With PBEsol, we obtain for a Si₃C₂Ge(100) slab [I4̄m2] (film thickness 8.2 Å) a surface energy γ of 1.34 J m-2.
With rev-vdW-DF2, we obtain for a sheet of MoO3-II [P21/m] (1 layer) an effective mass of electrons of 0.60 m_0.
With PBE+D3(BJ), we obtain for an isolated sheet of GaAl₂InSe₆ [Cm] (2-layer-thick film) an energy of cleavage of 0.45 J m-2.
With PET-OMat-S (machine-learned potential), we obtain for a FeNi(100) slab [Pmmn] (film thickness 5.0 Å) a surface energy γ of 2.38 J m-2.
With PBE, we obtain for NbTiSi₄ [F222] a volume per atom of 14.5 Å^3/atom.
With WC, we obtain for an isolated sheet of PtTaS₄ an E_vac − E_F of 5.20 eV.
With r2SCAN, we obtain for a neutral Zr vacancy in ZrN [P63/mmc] (36-atom cell, N-rich) a formation energy E_f of 0.32 eV.
Calculations on Al₂GaAs₃ [I4̄m2] with GFN1-xTB (tight binding) yield a volume per atom of 22.4 Å^3/atom.
With r2SCAN, we obtain for the (11-20) surface of SnSi2Ge3 [P3m1] (6.0 Å film, hydrogen-capped) a conduction band minimum below the vacuum level of 3.12 eV.
With PBEsol, we obtain for the (11-20) surface of Ni2SSe [P-6m2] (7.0 Å film) a surface energy γ of 0.50 J m-2.
With PBE+D3(BJ), we obtain for the (10-10) surface of TlSe [P63/mmc] (17.9 Å film) a DOS near E_F (about ±0.2 eV) of 0.484 states/eV per atom.
With HSE06@PBE, we obtain for the (010) surface of InAlO3 [Cc] (6.1 Å film) a conduction band minimum below the vacuum level of 4.09 eV.
With PBEsol, we obtain for a BaTeS₂(100) slab [P4̄2₁m] (film thickness 3.6 Å) a calculated direct gap E_g,dir of 1.190 eV.
With PBEsol, we obtain for a GaCo₃Fe₂(110) slab [P4/mmm] (film thickness 8.0 Å) (remark: doubtful) a spin polarisation near the Fermi level of -34.74 %.
With PBE, we obtain for S substituting for Se in Cu2TlSe2 [I4/mmm] (25% S) a DOS near E_F (about ±0.4 eV) of 0.514 states/eV per atom.
Calculations on GaInSTe [C2] with PBE yield an effective mass of electrons of 0.53 m_0.